First-principles data

formula	symmetry	system	functional	result
Cr2ZnC	R-3m	-	DFT (PBEsol)	formation energy per atom -0.06 eV atom⁻¹
tetragonal Ta<sub>2</sub>Co	#140	Li substitutional on Co, 1 out of 8	DFT (PBEsol)	near-Fermi-level density of states (DOS, window half-width ≈ 0.4 eV) 0.942 states/eV per atom